Simulation summary

[r²SCAN] SnTiNb₂S₈ (space group P1̄): N(E) within ~0.4 eV of EF = 0.420 states/eV per atom
[rSCAN] InLi₂ (space group I4/mmm): E_form = -0.3 eV atom⁻¹